First-principles data

compound & space group & case & functional & remark & result \\
\hline
HZO & Pc & - & PBEsol & - & orientationally averaged effective hole mass (harmonic average) 1.931 m0 \\
In$_2$AlAs$_3$ & Pm & uniaxial strain ε = +2.4% along [100] & r²SCAN & - & orientationally averaged effective hole mass (harmonic average) 0.111 m0; elastic strain energy 4.155 meV atom⁻¹; uniaxial tensile stress (negative in compression) 2.130 GPa \\
Cs6ZnSnS6 & Cm & +2.4% biaxial strain in the (100) plane & PBEsol & doubtful & orientationally averaged effective hole mass (harmonic average) 8.486 m0 \\
alpha-quartz SiO2 & P3221 & +1.2% biaxial strain in the (0001) plane & r²SCAN & doubtful & orientationally averaged effective hole mass (harmonic average) 3.258 m0 \\